Simulation summary

compound	symmetry	case	method	isomer shift against CaSnO3 or SnO2 (Sn) [mm/s]	quadrupole splitting (Sn) [mm/s]	field gradient Vzz (Sn) [×10²¹ V/m²]	field gradient's asymmetry (Sn)
Ag2InSnTe4	I-42m	119Sn Mössbauer spectrum	r2SCAN+rVV10	2.93	-0.14	1.63	0.00
CaIrGaSn	C2/m	119Sn Mössbauer spectrum	r²SCAN	1.77	-1.26	15.1	0.01
AgCuHgSnS4	I-4	119Sn Mössbauer spectrum	r²SCAN	1.58	0.02	-0.27	0.00
C6H16Cl2P2Sn	P-1	119Sn Mössbauer spectrum	r2SCAN+rVV10	3.27	1.94	-22.4	0.52